Calculated properties

Q: What does B2GP-PLYP-D3(BJ)//ωB97X-D3(BJ) give for gaseous Cr(CO)3 (name: tricarbonylchromium) (remark: this method's mean absolute error is over its lab check's limit; a ground state's spin is unsure)?
A: The AEA is 1.26 eV.

Q: What does DFT-HSE06 give for a C dangling bond (backed by three Si, a C adatom over a second-layer C) with added NH2 near the interface of SiO2 on the polar faces of 4H-SiC (0.4 Å into the amorphous SiO2 from interface 1, the Si face, (0001), of 4H-SiC against SiO2) (remark: one site in one model; a lower structure may be missing; the passivant also bonds to other atoms; the defect moves or rebonds away from this site; its depth differs with its charge; this method missed its lab check)?
A: The position of the +1/0 charge transition level relative to the valence-band maximum of 4H-SiC is 1.75 eV.

Q: What does optB86b-vdW on r2SCAN geometries give for a W dopant on an Ir site in IrSi (space group Pnma, #62) (remark: not checked against measurements)?
A: The W impurity formation energy, referenced to bulk W and bulk Ir is 1.62 eV.

Q: What does r2SCAN + one-dimensional multiphonon theory with HSE06 coupling give for C on O's site in wurtzite ZnO (space group P63mc) (net spin 1 μB at charge +3 and 0 μB at charge +2, in a metastable form at charge +3) (remark: one charge is never the lowest (negative U); from an extrapolated curve; near or past the s-wave limit, so it only shows fast capture; such values missed their lab check badly, and real capture can be far faster)?
A: The electron capture cross section by direct multiphonon emission at room temperature for the defect in charge state +3 is 1.6e-12 cm².

Q: What does ωB97M-V/SMD//B3LYP-D4 give for the reaction of Si(OH)3-OH with the HF2⁻ ion in water that breaks the Si-O bond (6 further explicit waters, etchant at 1 mol/L, associative path) (remark: this method missed its lab check; the change with temperature is unreliable)?
A: The ΔG‡ at 80 °C (maximum rise in G from the reactants or any prior minimum) is 64.3 kJ mol⁻¹ and the common logarithm of the transition-state theory (TST) rate per bond per second in 1 molar etchant at 80 °C is 3.4.

Task: estimate the ωB97X-D3(BJ) result for the RhClI2···HI precursor complex on the gas-phase protolysis pathway to RhI3 + HCl (singlet) (remark: a ground state's spin is unsure).
Answer: entropy difference ΔS vs. free reactants (298 K, 1 bar) -130.8 J/(mol K)

Task: estimate the RPBE//rev-vdW-DF2 result for the reaction Al(iPr-amd)(C2H5)2* → Al(C2H5)2* + iPr-amd* on Al-terminated NiAl(100) (iPr-amd: N,N'-diisopropylacetamidinate) (remark: a bond is so stretched that an adsorbate may be little more than its pieces; the reactant is unbound in this method, so this means little).
Answer: activation barrier relative to the adsorbed reactant 0.31 eV

Q: What does HSE06 on r2SCAN geometries give for In on Ga's site at the threading edge (a-type) dislocation in GaN (space group P63mc) (Burgers vector 1/3⟨11-20⟩, line along [0001], glide plane (1-100), core structure: 8 ring, one defect per 10.4 Å of line) (remark: the same calculation in r2SCAN missed its lab check in Si; the clean core has a lower form, which was corrected for)?
A: The dislocation binding energy of the defect with charge 0, positive if attractive is 1.33 eV.

Q: What does DFT-r2SCAN give for an In atom (bonded to 6 O; 3.75 Å from the defect) at interstitial H (charge -1; as H on metal; nearest metals Ga at 1.7 Å, In at 1.8 Å, Ga at 2.7 Å, In at 3.1 Å and Ga at 3.3 Å) in a-InGaO (In:Ga = 1:1) (remark: such values missed their lab check, which had only other elements; a learned potential made the glass; usually not the lowest form at this charge; includes a lasting rearrangement of the glass)?
A: The ¹¹⁵In nuclear quadrupole coupling constant (C_Q) is -143 MHz and the η_Q is 0.43.

Task: estimate the harmonic transition-state theory on RPBE//rev-vdW-DF2 result for the reaction Al(CH3)3I* → Al(CH3)2I* + CH3* on Al/Cu-terminated θ-CuAl2(101) (remark: an adsorbate has partly split).
Answer: log10 of the reverse rate coefficient in s⁻¹ per surface site at 300 °C, for unit coverages of the reacting species 3.4

Q: What does DFT-r2SCAN give for Mn interstitial migration in rhombohedral AlLaO3 (space group R-3c, #167) (path: the lowest for long-range travel along one line, charge 0) (remark: rough, as the host's stress is far from linear; a rival form or path lies close; the supercell may bias an open shell's anisotropy; not checked against measurements)?
A: The minimum eigenvalue of ΔP_ij = P_ij(saddle) − ⟨P_ij(ground state)⟩, averaged over orientations, P being the elastic dipole tensor (positive for expansion) is -6.4 eV, the middle principal value of the elastic dipole difference between the transition state and the orientational average of the ground state, positive for expansion is -1.0 eV and the largest principal value of the saddle-point elastic dipole tensor relative to the orientationally averaged ground-state dipole tensor (positive for lattice expansion) is 24.1 eV.

Task: estimate the DFT-HSE06 result for polar orthorhombic (Pca21) HfO2 with Mg on 3.12% of the cation sites, compensating vacancies on 1.56% of the O sites and uncompensated vacancies on 3.12% of the O sites (stress-free, one quasi-random Hf31MgO61 cell) (remark: not checked against measurements).
Answer: isotropic aggregate bulk modulus, (K_V + K_R)/2 206 GPa and arithmetic mean of the Voigt and Reuss shear moduli 107 GPa

Q: What does HSE06-D3//r2SCAN+rVV10 give for SiH3(NMe2) adsorbed on bare Ge(111), with adatoms and rest atoms (2×2) (coverage 0.60 per nm², intact) (remark: the same calculation in r2SCAN+rVV10 missed its lab check)?
A: The energy of adsorption, negative when adsorption is favorable is -0.76 eV.

Q: What does HSE06 on r2SCAN geometries give for an O atom (bonded to 2 In and 1 Ga; 2.87 Å from the defect) at an O vacancy holding two H (charge 0; as two H on metals; the missing O was bonded to 4 In; nearest metals In at 2.1 Å, In at 2.2 Å, In at 2.3 Å, In at 2.4 Å and Ga at 3.2 Å) in amorphous multicomponent oxide with In, Ga and Zn cations in a mole ratio of 4:1:1 (remark: such values missed their lab check; a learned potential made the glass)?
A: The ¹⁷O QCC (C_Q) is 6.15 MHz.

Q: What does PBEsol on HSE06 geometries give for Ni on La's site in hexagonal La2O3 (space group P-3m1) (charge -2, spin 1/2, about C1 symmetry, nucleus: O with 4 La at 2.32 to 2.69 Å, 3.36 Å from the atom with the most spin)?
A: The ¹⁷O A_iso is -3.54 MHz, the ¹⁷O anisotropic hfi parameter (A∥ − a)/2 is -2.38 MHz, the nuclear quadrupole coupling constant of ¹⁷O is -1.47 MHz and the spin-up minus spin-down electron count in the atom's Voronoi cell is 0.017 electrons.

Q: What does PBEsol ΔSCF on r2SCAN geometries give for an N atom (bonded to 6 Ta at 2.19 to 2.32 Å; 3.2 Å from the defect's centre; 2.2 Å into the electrode from the electrode's outer plane) at an N vacancy (4.4 Å into the electrode from the electrode's outer plane) in a stack of amorphous SiO2 between TaN(001) electrodes with 4.0 more O per nm² (remark: atoms' shifts narrowly missed their lab check; one small model of the interface)?
A: The N 1s core-electron binding energy (CEBE) from the Fermi level, with one-line calibration to experiment is 398.23 eV, the N 1s binding energy shift with respect to the average peak position within the electrode without the defect is -0.09 eV, the N 1s core-level shift in the initial-state approximation, relative to the average for atoms inside the electrode in the absence of the defect is -0.14 eV and the contribution of final-state effects to the nitrogen 1s XPS shift from the mean peak position inside the electrode of the defect-free system is 0.05 eV.

Task: estimate the r2SCAN+rVV10 result for Nd-doped m-HfO2 (P21/c), 6.25 cat% Nd, with 1.56% compensating O vacancies (clamped to the polar phase's (001) plane at 0% biaxial strain, in its own lowest orientation, one quasi-random Hf30Nd2O63 cell).
Answer: density (ρ) 10.004 g/cm3 and effective polar optical phonon frequency 336 cm^-1

Q: What does RPBE on rescaled PBEsol geometries give for the (1 1 -2 11) face of Ti (space group P6_3/mmc, #194) (unreconstructed, vicinal to (0001)) (remark: not checked against measurements)?
A: The surface energy is 1.9 J/m².

Q: What does harmonic transition-state theory on rev-vdW-DF2 give for the reaction Ir(CH2CHCH2)(CO)3* → Ir(CH2CCH2)(CO)3* + H* on Ir(211) precovered with 7.7 NH per nm² (1.82 nm² cell) (remark: this method missed its lab check on clean surfaces' barriers; the barrier may be far too high, as the path may not begin at the reactant's lowest pose; may be too fast, as any rise to the separated fragments isn't counted)?
A: The log10 of the reactive sticking probability at 300 °C, assuming no blocking by the layer is 0.0.

Task: estimate the DFT-HSE06 result for a Pt dopant on an Al site in AlIn3As4 (space group P-43m, #215) (an ordered alloy, with the pure elements as reservoirs) (remark: a hybrid suits this metal reservoir poorly; not checked against measurements).
Answer: defect formation energy ΔH_D,q (q = +2, E_F = E_V) 1.95 eV and defect formation energy ΔH_D,q (q = -1, E_F = E_V) 3.15 eV

Task: estimate the ωB97X-D3(BJ) result for the TS for the homogeneous vapor-phase exchange of ligands that converts RhCl3 and SiH2I2 into RhCl2I and SiH2ClI (triplet path).
Answer: absolute frequency of the imaginary mode 90 cm^-1, Hirshfeld charge of the first reactant fragment -0.09 e and spin density summed over the first reactant's atoms 1.88

Task: estimate the HISS result for carbon substituting for oxygen near the interface of amorphous HfO2 on amorphous In3GaZn2O8 (2.5 Å into the amorphous In3GaZn2O8 from interface 1) (remark: one site in one model; a metastable level in HSE06; the glass itself may hold the carrier; the same calculation in HSE06 missed its lab check).
Answer: E(-1/-2) − E_V, with E_V of amorphous In3GaZn2O8 2.87 eV

Q: What does HSE06 on r2SCAN+rVV10 geometries give for the antipolar Pbca polymorph of ZrO2 containing 6.25% scandium in its cation sublattice and 3.12% chlorine in its anion sublattice (stress-free, one quasi-random Zr30Sc2O62Cl2 cell) (remark: not checked against measurements)?
A: The highest occupied energy level vs. that of the polar Pca2_1 polymorph, aligned on the anions is -0.07 eV and the CBO with respect to the polar Pca21 phase, aligned at the anions is -0.13 eV.

Q: What does transition-state theory on HSE06-D3(BJ)//r2SCAN+rVV10 with a ωB97M-V cluster correction give for the reaction CH3* → CH2* + H* (decomposition of an adsorbed fragment; the group's H moves to a surface C atom that is bonded to its site) at two bonded surface atoms (C-CH3 and bare C) on otherwise H-covered diamond(110) (1.07 nm² cell) (remark: r2SCAN+rVV10 missed its lab check on barriers)?
A: The log_10 of the elementary rate constant k in s⁻¹ for passage over the barrier at T = 700 °C is 4.6, the log_10 of the elementary rate constant k in s⁻¹ for passage over the barrier at T = 900 °C is 6.1 and the log_10 of the elementary rate constant k in s⁻¹ for passage over the barrier at T = 1100 °C is 7.1.

Task: estimate the r2SCAN+rVV10//rev-vdW-DF2 result for RhCl3 adsorbed on Si-terminated MnP-type RhSi(011) (axes b < a < c) precovered with 8.2 I per nm² (1.58 nm² cell) (remark: the same calculation in rev-vdW-DF2 missed its lab check on clean surfaces; the layer rearranges into a higher form than its reference, and a lower one may exist).
Answer: E_ad (negative = bound) -2.52 eV

Task: estimate the DFT-PBEsol result for wurtzite Al0.67Sc0.33N with As on 2.08% of the anion sites (stress-free, one quasi-random Al32Sc16N47As cell, uniform polarization reversal through the layered hexagonal structure) (remark: not checked against measurements).
Answer: ΔE_sw (switching barrier) 91.8 meV per formula unit, relative energy of the reversed state (initial state = 0, dopants not redistributed) 13.0 meV per formula unit and spontaneous polarization P_s (half the switched charge along c) 105.2 μC/cm²

Q: What does r2SCAN on r2SCAN+rVV10 geometries give for one Cl2 molecule in P2O5-SiO2 glass with an atomic ratio Si:P of 8:1 (model composition Si32P4O74) (at one cell's bottleneck, in a ring of 9 Si, 1 P and 10 O atoms, centred 2.17 Å from the nearest atom of the undisturbed glass, closest contact Cl to O 2.72 Å) (remark: not checked against measurements; the glass is a bond-switching model)?
A: The bottleneck energy of the easiest permeation path through the glass, relative to the permeant in vacuum is 1.63 eV and the diffusion energy barrier ΔE_diff (top of the easiest pathway through the glass, with the lowest-energy site as zero) is 1.62 eV.

Q: What does LC-ωPBE-D3(BJ)/SMD//B3LYP-D4 give for the rupture of the Si–N linkage of Si(NH2)3–NH2 (a molecular model of silicon nitride) on reaction with the F⁻ ion in water (4 further explicit waters, etchant at 1 mol/L, associative path) (remark: this method missed its lab check; ωB97M-V's Si-N barriers are far below those from measured etch rates)?
A: The ΔG‡ at 25 °C (maximum rise in G from the reactants or any prior minimum) is 57.7 kJ mol⁻¹ and the common logarithm of the transition-state theory (TST) rate per bond per second in 1 molar etchant at 25 °C is 2.7.

Task: estimate the LAK on r2SCAN geometries result for an O atom (bonded to 3 In and 1 Ga; 3.94 Å from the defect) at interstitial H (charge +1; as a hydroxyl; nearest metals Ga at 2.3 Å, In at 2.7 Å, Ga at 3.1 Å, In at 3.3 Å and Ga at 3.3 Å) in a-InGaO (In:Ga = 1:2) (remark: such values missed their lab check; a learned potential made the glass).
Answer: ¹⁷O QCC (C_Q) 3.43 MHz

Q: What does r2SCAN on HSE06 geometries give for an Al dopant on a Si site paired with a P dopant on a Si site in sinoite (Si2N2O) (charge -1, spin 1/2, about C1 symmetry, nucleus: Si with 1 O at 1.62 Å and 3 N at 1.70 to 1.72 Å, 3.03 Å from the atom with the most spin) (remark: this charge is never the stable one; the isotropic part lacks core polarization)?
A: The isotropic hyperfine constant a(²⁹Si) is 7.69 MHz and the axial component b of the ²⁹Si hyperfine tensor (A∥ = a + 2b) is -1.58 MHz.

Q: What does PBEsol on r2SCAN geometries give for the model's 5 Al atoms bonded to five O and one N in the amorphous Al2O3 in a stack of amorphous Al2O3 between TaN(001) electrodes (remark: atoms' shifts narrowly missed their lab check; one small model of the interface; the stack has a lower, rebuilt form; the shift's zero is unsure by a few tenths of an eV; the frozen core made Al's shifts 12% off in test molecules)?
A: The average initial-state Al 2p chemical shift referenced to the mean peak position in amorphous Al2O3 between 3 and 5.5 Å from the metal is 0.08 eV, the lowest Al 2p binding energy shift in the initial-state approximation, relative to the average binding energy in amorphous Al2O3 at 3–5.5 Å from the metal is -0.50 eV and the maximum Al 2p initial-state CLS with respect to the average line position 3–5.5 Å from the metal in a-Al2O3 is 0.46 eV.

Q: What does DFT-r2SCAN give for an extra Cl atom in amorphous Ta50C25N25 (in one cell, at the most stable site, with nearby atoms Ta 2.40, Ta 2.44, C 2.56, Ta 2.63, C 2.75 Å away) (remark: a most stable site has a host atom moved to another place, and a lower one may have been missed; a learned potential made the glass)?
A: The Bader atomic charge q(Cl) is -0.72 e, the approximate volume change per added Cl atom is 9.7 Å³ and the largest shift in a host atom's position (one carbon atom) is 2.76 Å.